Within r2SCAN, CuAuO2 (No. 194) is found to have an electronic density of states N(E_F) with SO coupling of 0.32 per eV per atom.
Within r²SCAN+rVV10, TaTe5 (No. 63) is found to have an electronic density of states N(E_F) with SO coupling of 0.44 per eV per atom.